Simulation summary

formula; space group; case; functional; remark; specific surface energy [J/m2]
(100) Cu3SbSe4 surface; I-42m, no. 121; thickness t = 11.5 Å; DFT-r2SCAN; doubtful: it includes the strain energy of another functional's geometry; 0.58
YSc2AlN4; R3m; (11-20) surface, 6.4 Å film; DFT (LDA); doubtful: it includes the strain energy of another functional's geometry; 2.36
(0001) SrIn3 surface; P6_3/mmc, no. 194; thickness t = 5.0 Å; DFT-PBE; doubtful: it includes the strain energy of another functional's geometry; 0.45
MoP; P-6m2; (11-20) surface, 6.4 Å film; WC; doubtful: it includes the strain energy of another functional's geometry; 2.61
(110) NaCl-type ScS surface; -; thickness t = 7.3 Å; optB86b-vdW; doubtful: it includes the strain energy of another functional's geometry; 1.26
WHfO4; Pmmm; (100) surface, 7.6 Å film; DFT-PBE; doubtful: it includes the strain energy of another functional's geometry; 1.61
(10-10) wurtzite GaSb surface; P6_3mc, no. 186; thickness t = 11.4 Å; DFT-PBEsol; doubtful: it includes the strain energy of another functional's geometry; 0.48
(001) MnP-type NiSi surface; Pnma, no. 62; thickness t = 8.5 Å; r2SCAN+rVV10; doubtful: it includes the strain energy of another functional's geometry; 2.34